Computed values

Compound & Symmetry & Functional & Remark & PtSe$_2$–PtS$_2$ mixing energy (P$\bar{3}$m1 endmembers as reference) [meV/atom] \\
\hline
Pt$_2$Se$_3$S & P$\bar{3}$m1 & rMS-RPBEl & doubtful: it includes the strain energy of another functional's geometry & 1.335 \\